Relaxed structures from a DFT study of Cl on O's site in amorphous In-Ga-Zn oxide (In:Ga:Zn = 1:4:1)

They can include metastable forms and reference structures, such as a clean host or a free molecule. Learned potentials proposed many of the starting structures, and made any amorphous part.

A periodic cell (ClGa48In12O101Zn12, charge +1), relaxed in r2SCAN:
174
Lattice="12.8583 0 0 0 12.8583 0 0 0 12.8583" pbc="T T T"
O 0.719 7.461 0.045
Ga 1.644 9.268 0.011
Ga 11.841 8.184 0.145
Ga 6.151 10.119 0.111
O 2.616 10.943 0.054
Ga 9.698 2.378 0.202
In 1.707 12.839 0.258
Ga 3.331 5.1 0.575
O 11.069 6.449 0.646
O 7.457 11.444 0.613
O 6.009 1.127 0.656
O 11.218 1.539 0.792
Ga 6.923 6.79 0.779
Zn 11.652 12.364 0.811
O 4.138 3.412 0.94
O 8.382 5.714 0.896
O 6.943 8.575 0.978
O 1.492 2.084 1.24
Ga 5.069 12.393 1.244
Zn 7.02 4.157 1.415
Ga 9.018 11.404 1.639
O 3.447 0.368 1.697
O 8.627 2.779 1.668
O 5.173 10.531 1.696
O 2.004 8.897 1.801
O 0.493 12.175 1.818
In 12.514 2.719 1.902
O 5.871 5.881 1.921
Ga 3.168 2.24 1.97
O 11.753 8.78 2.011
Zn 7.103 1.467 2.308
Zn 3.602 9.692 2.334
O 2.956 5.659 2.364
Ga 11.287 5.976 2.393
O 10.601 11.992 2.504
O 11.05 4.156 2.559
Ga 0.571 8.192 2.666
O 8.85 9.786 2.671
O 0.181 6.373 2.877
O 6.451 3.124 3.004
In 6.833 8.957 3.03
O 8.243 12.779 2.993
Ga 4.552 6.431 3.065
Ga 9.371 3.534 3.162
Ga 10.352 8.887 3.226
O 5.638 12.857 3.155
Ga 0.321 0.012 3.449
O 10.112 7.036 3.403
O 4.67 8.272 3.463
O 11.928 1.378 3.561
Ga 1.567 5.366 3.613
Ga 10.066 0.483 3.674
O 0.829 3.665 3.725
O 3.692 2.443 3.756
In 3.738 0.011 3.983
O 3.381 10.697 4.122
Ga 6.97 12.02 4.115
Ga 5.211 3.501 4.215
O 8.537 4.651 4.292
O 0.66 8.808 4.346
O 1.814 0.572 4.354
O 9.545 2.134 4.362
O 4.712 5.251 4.475
Ga 8.737 6.401 4.477
O 7.252 7.506 4.474
O 6.309 10.318 4.521
Zn 1.538 10.456 4.705
Zn 1.878 2.474 4.863
O 12.825 11.679 4.854
Zn 11.988 2.792 4.956
O 2.152 6.248 5.136
O 10.616 9.334 5.077
Ga 4.623 9.559 5.08
O 9.995 12.348 5.29
Ga 11.227 11.005 5.461
O 4.512 0.442 5.917
O 11.078 4.157 5.878
O 7.245 12.521 5.882
Zn 9.352 3.208 6.034
O 5.503 3.087 6.073
In 1.109 7.836 6.134
O 9.116 7.038 6.2
In 3.91 6.013 6.267
O 4.572 8.111 6.345
O 12.802 1.752 6.378
O 12.066 7.029 6.353
Ga 10.579 8.051 6.533
O 2.488 2.799 6.622
O 1.653 9.885 6.558
In 7.159 7.569 6.695
O 4.543 10.669 6.711
Ga 4.083 2.003 6.752
Ga 5.649 12.149 6.78
Ga 8.901 12.746 6.753
O 5.934 5.875 6.948
In 0.379 12.713 6.919
Ga 11.77 5.307 7.094
Ga 6.511 4.108 7.241
O 8.297 4.298 7.195
O 11.778 11.246 7.231
O 9.319 1.537 7.386
O 0.61 4.885 7.626
Ga 2.832 10.794 7.574
O 2.262 12.505 7.696
O 2.052 7.317 7.903
O 9.046 11.313 7.921
In 0.677 2.818 8.048
O 6.57 9.169 7.981
Ga 4.751 8.75 8.141
O 3.68 5.035 8.16
O 10.449 8.759 8.235
O 10.633 5.927 8.403
Ga 10.659 10.566 8.506
O 6.285 12.363 8.473
O 4.392 1.884 8.558
Ga 1.952 5.543 8.721
O 7.724 6.593 8.738
Ga 9.006 5.142 8.77
O 11.547 3.215 8.876
O 3.321 9.632 8.922
Ga 10.03 2.201 8.951
Zn 5.664 5.953 8.992
O 0.482 0.894 9.107
O 5.985 4.015 9.101
In 7.462 10.7 9.179
Ga 4.036 3.549 9.355
O 2.048 3.606 9.547
O 4.683 7.462 9.503
Ga 1.854 8.343 9.544
Ga 5.254 0.594 9.582
Ga 2.078 0.028 9.689
O 8.885 3.49 9.68
In 11.371 7.403 9.832
O 0.093 8.866 9.772
O 3.877 12.304 9.787
O 10.956 11.006 10.248
O 1.501 11.197 10.168
O 10.61 0.962 10.251
O 2.048 6.52 10.295
Ga 8.18 7.496 10.271
O 8.216 9.256 10.523
Zn 7.266 3.215 10.621
Zn 11.616 3.994 10.71
O 9.4 6.207 10.739
O 7.996 12.006 10.716
Ga 12.428 1.108 10.767
O 12.281 5.787 10.823
O 6.178 1.438 10.896
Ga 12.748 10.677 10.875
In 3.683 10.746 11.127
O 3.96 3.248 11.191
O 2.24 1.072 11.347
Ga 4.206 7.715 11.323
O 2.64 8.804 11.294
Ga 9.659 12.615 11.29
O 0.07 2.726 11.428
Ga 1.954 2.983 11.381
Cl 6.521 6.405 11.449
O 10.654 8.319 11.626
O 5.24 9.289 11.579
Zn 9.714 9.935 11.591
Ga 0.974 6.074 11.742
O 12.662 12.518 11.881
Ga 7.007 0.081 12.12
O 10.248 3.885 12.178
O 5.338 11.849 12.226
O 8.69 1.053 12.28
Ga 5.24 2.589 12.409
O 6.7 3.67 12.398
O 1.791 4.582 12.507
Ga 9.746 5.619 12.495
O 12.768 9.874 12.539
O 3.999 6.605 12.717
O 10.04 11.439 12.774

A periodic cell (ClGa48In12O101Zn12, charge +1), relaxed in HSE06:
174
Lattice="12.8583 0 0 0 12.8583 0 0 0 12.8583" pbc="T T T"
O 0.719 7.456 0.037
Ga 1.641 9.276 0.001
O 2.59 10.959 0.027
Ga 11.846 8.173 0.139
Ga 6.135 10.129 0.137
Ga 9.69 2.386 0.204
In 1.691 12.845 0.26
Ga 3.326 5.097 0.572
O 7.454 11.441 0.615
O 6 1.129 0.653
O 11.06 6.45 0.652
O 11.212 1.56 0.793
Ga 6.915 6.805 0.785
Zn 11.637 12.385 0.808
O 4.119 3.405 0.926
O 8.372 5.732 0.887
O 6.918 8.584 1.017
Ga 5.05 12.406 1.236
O 1.477 2.095 1.264
Zn 7.019 4.166 1.406
Ga 9.009 11.402 1.639
O 3.435 0.376 1.691
O 8.629 2.794 1.669
O 5.14 10.558 1.689
O 2.011 8.895 1.782
O 0.478 12.203 1.816
In 12.504 2.707 1.92
O 5.868 5.891 1.919
Ga 3.159 2.239 1.97
O 11.765 8.768 2.009
Zn 7.095 1.474 2.305
O 2.958 5.656 2.365
Ga 11.296 5.977 2.393
Zn 3.606 9.677 2.358
O 10.578 12.013 2.496
O 11.06 4.158 2.561
Ga 0.586 8.184 2.651
O 8.864 9.779 2.67
O 0.192 6.367 2.867
O 6.45 3.134 3.002
O 8.226 12.777 3.002
Ga 4.553 6.429 3.064
In 6.859 8.945 3.061
O 5.621 0.005 3.159
Ga 9.38 3.537 3.162
Ga 10.368 8.886 3.222
O 10.127 7.039 3.408
Ga 0.32 0.022 3.453
O 4.683 8.265 3.47
O 11.924 1.381 3.572
Ga 1.57 5.363 3.619
Ga 10.05 0.485 3.678
O 3.696 2.456 3.746
O 0.83 3.669 3.753
In 3.736 12.857 3.984
O 3.377 10.693 4.135
Ga 6.951 12.03 4.117
Ga 5.212 3.506 4.211
O 1.827 0.578 4.326
O 8.559 4.665 4.282
O 0.705 8.779 4.333
O 9.534 2.135 4.355
O 4.714 5.256 4.475
Ga 8.757 6.408 4.487
O 7.276 7.515 4.502
O 6.3 10.322 4.505
Zn 1.528 10.447 4.718
Zn 1.908 2.47 4.862
O 12.832 11.688 4.856
Zn 12.022 2.805 4.967
O 2.161 6.232 5.145
O 10.652 9.344 5.068
Ga 4.623 9.556 5.084
O 9.987 12.344 5.288
Ga 11.234 11.022 5.46
O 4.516 0.439 5.914
O 11.084 4.148 5.899
O 7.237 12.505 5.89
Zn 9.358 3.201 6.038
O 5.505 3.097 6.069
In 1.122 7.821 6.127
O 9.138 7.057 6.201
In 3.924 6.019 6.261
O 4.54 8.114 6.347
O 12.816 1.748 6.393
O 12.08 7.026 6.353
Ga 10.605 8.062 6.522
O 2.496 2.777 6.63
O 1.639 9.863 6.563
Ga 4.097 2.002 6.749
In 7.192 7.561 6.721
O 4.535 10.666 6.708
Ga 5.639 12.141 6.785
Ga 8.896 12.739 6.751
O 5.942 5.892 6.949
In 0.373 12.723 6.953
Ga 11.772 5.311 7.099
Ga 6.507 4.12 7.238
O 8.292 4.296 7.193
O 11.769 11.273 7.229
O 9.318 1.524 7.394
O 0.603 4.878 7.644
Ga 2.82 10.772 7.571
O 2.247 12.477 7.704
O 2.042 7.314 7.902
O 9.046 11.31 7.921
O 6.569 9.161 7.97
In 0.675 2.82 8.054
O 3.683 5.035 8.145
Ga 4.75 8.742 8.136
O 10.48 8.764 8.219
O 10.639 5.926 8.413
O 4.419 1.881 8.548
Ga 10.663 10.567 8.499
O 6.26 12.332 8.483
Ga 1.96 5.545 8.709
O 7.733 6.586 8.743
Ga 9.012 5.136 8.764
O 11.547 3.197 8.885
O 3.322 9.624 8.918
Ga 10.028 2.194 8.955
Zn 5.662 5.957 8.993
O 0.486 0.893 9.106
O 5.977 4.022 9.091
In 7.469 10.699 9.172
Ga 4.035 3.539 9.343
O 2.059 3.6 9.534
O 4.692 7.469 9.511
Ga 1.853 8.338 9.542
Ga 5.248 0.584 9.587
Ga 2.067 0.012 9.702
O 8.879 3.485 9.667
In 11.381 7.402 9.836
O 0.096 8.849 9.776
O 3.864 12.311 9.815
O 10.965 10.997 10.236
O 1.486 11.186 10.159
O 10.605 0.956 10.257
O 2.043 6.518 10.284
Ga 8.191 7.493 10.27
O 8.233 9.254 10.489
Zn 7.253 3.21 10.61
Zn 11.615 3.997 10.716
O 9.4 6.209 10.745
O 7.993 12.002 10.716
Ga 12.426 1.107 10.763
O 12.28 5.792 10.827
O 6.179 1.428 10.892
Ga 12.744 10.674 10.876
In 3.685 10.747 11.137
O 3.958 3.216 11.174
Ga 4.206 7.723 11.327
O 2.642 8.804 11.293
Ga 9.643 12.626 11.3
O 2.213 1.068 11.353
O 0.073 2.725 11.409
Ga 1.954 2.98 11.365
Cl 6.531 6.434 11.454
O 10.661 8.316 11.621
O 5.23 9.297 11.605
Zn 9.728 9.937 11.57
Ga 0.978 6.074 11.732
O 12.656 12.521 11.877
Ga 6.999 0.077 12.12
O 10.232 3.889 12.176
O 5.338 11.853 12.229
O 8.681 1.059 12.286
Ga 5.235 2.59 12.405
O 6.685 3.677 12.388
O 1.801 4.583 12.486
Ga 9.74 5.622 12.498
O 12.766 9.863 12.531
O 4.012 6.581 12.694
O 10.03 11.444 12.766

A periodic cell (ClGa48In12O101Zn12, charge -1), relaxed in r2SCAN:
174
Lattice="12.8583 0 0 0 12.8583 0 0 0 12.8583" pbc="T T T"
Ga 1.669 9.269 0.011
O 2.646 10.946 0.039
O 0.695 7.474 0.084
Ga 9.704 2.345 0.179
Ga 11.838 8.245 0.178
In 1.705 12.814 0.269
O 6.005 1.104 0.618
Ga 3.309 5.076 0.581
O 11.039 6.504 0.706
O 7.425 11.544 0.701
O 11.251 1.566 0.796
Zn 11.641 12.363 0.809
O 4.142 3.396 0.916
O 8.368 5.771 0.948
Ga 7.254 7.226 1.191
Ga 5.151 12.294 1.196
O 1.5 2.05 1.284
Zn 6.941 4.339 1.333
O 3.502 0.327 1.649
O 8.641 2.778 1.644
O 5.234 10.386 1.561
O 5.819 6.022 1.712
Ga 9.029 11.458 1.663
O 2.038 8.902 1.795
O 0.49 12.157 1.832
Ga 3.205 2.193 1.944
In 12.519 2.74 1.924
O 11.788 8.792 2.055
Zn 7.112 1.511 2.238
Zn 3.685 9.614 2.318
O 2.96 5.607 2.383
Ga 11.276 6.007 2.44
O 10.612 12.089 2.501
O 11.042 4.185 2.589
Ga 0.617 8.172 2.649
O 8.921 9.882 2.735
O 6.456 3.187 2.925
O 0.192 6.363 2.895
Ga 4.585 6.423 3
O 8.244 12.844 3.025
Ga 9.333 3.571 3.135
In 6.927 8.804 3.137
O 5.646 12.776 3.099
Ga 10.382 8.921 3.252
Ga 0.307 0.021 3.45
O 10.114 7.071 3.477
O 4.574 8.219 3.546
O 11.938 1.407 3.587
Ga 1.574 5.351 3.634
Ga 10.055 0.543 3.687
O 3.724 2.431 3.731
O 0.819 3.658 3.744
In 3.751 12.828 3.933
O 3.382 10.683 4.076
Ga 6.984 11.966 4.074
Ga 5.237 3.503 4.179
O 1.835 0.564 4.313
O 8.543 4.682 4.312
O 0.736 8.776 4.335
O 9.553 2.196 4.371
O 4.783 5.264 4.435
O 6.298 10.274 4.487
Ga 8.764 6.423 4.601
Zn 1.544 10.463 4.684
Zn 1.896 2.45 4.838
O 7.274 7.507 4.789
O 12.825 11.689 4.862
Zn 11.988 2.821 4.983
O 10.667 9.362 5.102
Ga 4.604 9.512 5.067
O 2.153 6.177 5.182
O 9.994 12.39 5.295
Ga 11.222 11.051 5.492
O 4.532 0.455 5.867
O 11.083 4.18 5.927
O 7.241 12.49 5.851
Zn 9.338 3.268 6.037
O 5.517 3.111 6.054
In 1.176 7.841 6.133
In 3.965 5.995 6.234
O 9.261 6.982 6.317
O 12.803 1.744 6.386
O 12.129 7.024 6.369
O 4.349 8.118 6.362
Ga 10.676 8.088 6.541
O 2.493 2.783 6.599
O 1.598 9.93 6.559
Ga 4.097 2.004 6.72
O 4.514 10.684 6.65
Ga 5.64 12.135 6.739
Ga 8.878 12.759 6.751
In 7.308 7.53 6.912
O 5.929 5.908 7.022
In 0.379 12.708 6.959
Ga 11.761 5.338 7.148
O 8.292 4.346 7.226
Ga 6.502 4.138 7.251
O 11.737 11.302 7.262
O 9.271 1.557 7.397
Ga 2.832 10.793 7.554
O 0.597 4.874 7.655
O 2.271 12.51 7.71
O 9.018 11.313 7.9
O 1.986 7.35 7.956
O 6.475 9.157 7.972
In 0.666 2.814 8.056
O 3.647 5.012 8.134
Ga 4.671 8.68 8.137
O 10.538 8.792 8.224
O 6.265 12.344 8.443
O 4.399 1.87 8.527
O 10.653 5.921 8.504
Ga 10.621 10.589 8.55
Ga 1.946 5.562 8.713
Ga 9.006 5.17 8.835
O 11.535 3.209 8.889
O 7.703 6.574 8.864
O 3.301 9.653 8.921
Ga 10.015 2.195 8.966
O 0.471 0.889 9.114
O 5.967 3.979 9.092
Zn 5.686 5.93 9.104
In 7.431 10.668 9.153
Ga 4.014 3.529 9.333
O 2.047 3.575 9.548
O 4.593 7.406 9.489
Ga 5.255 0.58 9.565
Ga 1.793 8.347 9.587
Ga 2.057 0.015 9.714
O 8.89 3.503 9.7
O 3.86 12.326 9.813
In 11.26 7.46 9.93
O 0.043 8.883 9.851
O 8.383 9.188 10.234
O 10.964 11.107 10.248
O 1.461 11.202 10.196
O 10.578 0.951 10.252
O 1.965 6.5 10.301
Ga 7.986 7.467 10.516
Zn 7.246 3.212 10.591
Zn 11.599 4.025 10.719
O 8.006 11.903 10.742
Ga 12.386 1.107 10.766
O 9.35 6.265 10.848
O 6.221 1.412 10.855
O 12.21 5.829 10.925
Ga 12.699 10.655 10.902
In 3.698 10.727 11.109
O 3.969 3.216 11.174
Ga 9.741 12.418 11.248
Ga 4.207 7.688 11.326
O 2.622 8.803 11.281
O 2.217 1.07 11.367
O 0.047 2.729 11.402
Ga 1.935 2.971 11.379
Cl 6.361 6.284 11.533
O 5.221 9.265 11.511
O 10.653 8.449 11.688
Ga 0.954 6.076 11.788
O 12.627 12.538 11.909
Zn 9.218 9.665 11.994
Ga 7.069 0.078 12.1
O 10.235 3.895 12.204
O 5.419 11.797 12.155
O 8.784 0.946 12.276
Ga 5.252 2.559 12.394
O 6.742 3.593 12.392
O 1.752 4.541 12.526
Ga 9.738 5.627 12.562
O 12.805 9.912 12.591
O 3.701 6.643 12.686
O 7.619 8.692 12.815
O 10.009 11.303 12.818
Ga 6.283 10.074 12.85

A periodic cell (ClGa48In12O101Zn12, charge -1), relaxed in HSE06:
174
Lattice="12.8583 0 0 0 12.8583 0 0 0 12.8583" pbc="T T T"
O 7.602 8.738 0.005
Ga 1.664 9.275 -0.001
Ga 6.266 10.094 0.011
O 2.617 10.961 0.012
O 0.696 7.467 0.074
Ga 9.702 2.351 0.179
Ga 11.842 8.234 0.173
In 1.692 12.819 0.276
O 6 1.115 0.615
Ga 3.298 5.074 0.577
O 11.037 6.5 0.708
O 7.416 11.57 0.72
O 11.253 1.592 0.793
Zn 11.628 12.389 0.811
O 4.122 3.392 0.902
O 8.363 5.797 0.935
Ga 7.253 7.249 1.196
Ga 5.149 12.312 1.195
O 1.489 2.062 1.306
Zn 6.936 4.362 1.319
O 3.497 0.334 1.645
O 8.648 2.789 1.644
O 5.202 10.417 1.553
O 5.821 6.049 1.711
Ga 9.021 11.46 1.667
O 2.044 8.9 1.774
O 0.477 12.185 1.834
Ga 3.2 2.191 1.943
In 12.515 2.73 1.944
O 11.799 8.779 2.054
Zn 7.114 1.525 2.236
Zn 3.686 9.609 2.337
O 2.964 5.609 2.381
Ga 11.288 6.011 2.438
O 10.588 12.123 2.492
O 11.057 4.189 2.586
Ga 0.631 8.168 2.635
O 8.946 9.889 2.747
O 6.453 3.205 2.916
O 0.204 6.361 2.887
Ga 4.589 6.429 2.998
O 8.227 12.848 3.047
Ga 9.348 3.576 3.131
O 5.631 12.783 3.108
In 6.956 8.804 3.162
Ga 10.401 8.921 3.255
Ga 0.308 0.032 3.459
O 10.131 7.075 3.481
O 11.939 1.413 3.6
Ga 1.582 5.354 3.636
O 4.564 8.216 3.557
Ga 10.037 0.545 3.699
O 3.732 2.445 3.72
O 0.827 3.665 3.767
In 3.75 12.815 3.934
O 3.379 10.683 4.09
Ga 6.966 11.977 4.083
Ga 5.239 3.512 4.172
O 1.849 0.573 4.287
O 8.566 4.699 4.293
O 0.77 8.754 4.323
O 9.544 2.199 4.362
O 4.779 5.269 4.434
O 6.293 10.277 4.479
Ga 8.779 6.43 4.603
Zn 1.534 10.453 4.697
Zn 1.933 2.452 4.832
O 7.287 7.507 4.803
O 12.834 11.699 4.869
Zn 12.029 2.833 4.996
O 10.699 9.368 5.104
Ga 4.604 9.507 5.067
O 2.161 6.169 5.188
O 9.991 12.384 5.3
Ga 11.232 11.062 5.496
O 4.533 0.442 5.868
O 11.092 4.17 5.942
O 7.233 12.472 5.867
O 5.519 3.112 6.045
Zn 9.351 3.252 6.036
In 1.177 7.826 6.126
In 3.974 6.002 6.229
O 9.262 7.005 6.315
O 12.812 1.741 6.409
O 12.133 7.025 6.371
O 4.358 8.114 6.367
Ga 10.685 8.094 6.544
O 2.504 2.758 6.604
O 1.595 9.9 6.559
Ga 4.112 1.996 6.716
O 4.507 10.672 6.654
Ga 5.631 12.12 6.75
Ga 8.875 12.747 6.754
In 7.307 7.523 6.91
O 5.931 5.908 7.019
In 0.366 12.721 7.002
Ga 11.767 5.342 7.147
Ga 6.496 4.139 7.245
O 8.284 4.328 7.209
O 11.733 11.315 7.265
O 9.277 1.536 7.404
Ga 2.818 10.77 7.551
O 0.594 4.868 7.667
O 2.252 12.478 7.721
O 9.018 11.307 7.907
O 1.979 7.35 7.951
O 6.485 9.143 7.976
In 0.661 2.818 8.067
O 3.648 5.011 8.122
Ga 4.677 8.68 8.138
O 10.553 8.794 8.224
O 4.426 1.862 8.517
O 10.654 5.92 8.498
O 6.238 12.306 8.46
Ga 10.625 10.587 8.551
Ga 1.954 5.567 8.7
Ga 9.014 5.15 8.802
O 7.714 6.549 8.842
O 11.532 3.196 8.895
O 3.303 9.645 8.919
Ga 10.016 2.183 8.97
O 0.474 0.889 9.117
O 5.958 3.982 9.081
Zn 5.683 5.929 9.102
In 7.44 10.662 9.157
Ga 4.012 3.515 9.32
O 2.056 3.565 9.536
O 4.604 7.411 9.493
Ga 5.25 0.569 9.574
Ga 1.788 8.343 9.585
O 8.881 3.495 9.679
Ga 2.043 12.857 9.73
O 3.845 12.335 9.845
In 11.264 7.453 9.938
O 0.039 8.866 9.855
O 8.361 9.177 10.241
O 10.962 11.104 10.245
O 1.438 11.19 10.185
O 10.58 0.942 10.255
O 1.959 6.499 10.287
Ga 8.005 7.447 10.471
Zn 7.237 3.206 10.581
Zn 11.594 4.026 10.725
O 8.006 11.894 10.746
Ga 12.386 1.105 10.769
O 9.366 6.268 10.841
O 6.226 1.403 10.851
O 12.213 5.83 10.919
Ga 12.688 10.647 10.904
In 3.698 10.728 11.12
O 3.965 3.177 11.156
Ga 4.207 7.698 11.324
O 2.619 8.801 11.277
Ga 9.735 12.415 11.252
O 2.184 1.064 11.376
O 0.049 2.73 11.383
Ga 1.933 2.967 11.365
Cl 6.386 6.323 11.528
O 5.201 9.277 11.532
O 10.652 8.443 11.69
Ga 0.957 6.075 11.774
O 12.619 12.538 11.91
Zn 9.206 9.65 12.003
Ga 7.072 0.08 12.104
O 10.213 3.901 12.196
O 5.424 11.805 12.157
O 8.785 0.953 12.27
Ga 5.247 2.563 12.391
O 6.72 3.61 12.377
O 1.757 4.541 12.504
Ga 9.733 5.635 12.559
O 12.799 9.899 12.584
O 3.726 6.611 12.654
O 9.994 11.305 12.818
